DFT results

| crystal | space group | functional | heat of formation [eV atom⁻¹] |
|---|---|---|---|
| ordered Hg₀.₂₅Zn₀.₇₅O | P2₁, #4 | r²SCAN+rVV10 | -1.3 |
| Mn₇Li₄O₁₆ | R3̄m, #166 | r²SCAN+U | -1.9 |
| TeF6 | R-3 | r²SCAN+rVV10 | -2.2 |
| Zr₄NaC₂O₄ | P2/m, #10 | DFT (r2SCAN) | -2.3 |
| WLuC₂ | Fd3̄m, #227 | DFT (r2SCAN) | -0.4 |
| Mo₃Zn₂O₈ | P6₃mc, #186 | r²SCAN+rVV10 | -2.0 |
| Sn₇PbSr₈K₈HCl₃₈F | P1, #1 | DFT (r2SCAN) | -2.1 |
| Sc₂Pd₂O₇ | Fd3̄m, #227 | DFT (r2SCAN) | -2.1 |